{"compound": "Mo₄Se₇Te", "space_group": "Pm", "system": "+3% biaxial strain in the (001) plane", "method": "GFN1-xTB (tight binding)", "remark": "doubtful: it relaxed to a cell whose proportions differ from the given one's by over 8%", "hole effective mass (harmonic mean over directions) [m_0]": 0.523, "strain energy [meV per atom]": 15.57, "average in-plane stress (tensile positive) [GPa]": 3.943}
{"compound": "Sb4S3Se3", "space_group": "P21/m", "system": "+1% biaxial strain in the (001) plane, other dimensions held", "method": "PBE+D3(BJ)", "hole effective mass (harmonic mean over directions) [m_0]": 0.546, "strain energy [meV per atom]": 1.461, "average in-plane stress (tensile positive) [GPa]": 0.956}
{"compound": "In₆WO₁₂", "space_group": "R3̄", "system": "+4.5% biaxial strain in the (0001) plane", "method": "DFT-PBEsol", "hole effective mass (harmonic mean over directions) [m_0]": 4.267, "average in-plane stress (tensile positive) [GPa]": 9.123}
{"compound": "La2ScInO6", "space_group": "P4/mmm", "method": "DFT-PBE", "remark": "doubtful", "hole effective mass (harmonic mean over directions) [m_0]": 1.228}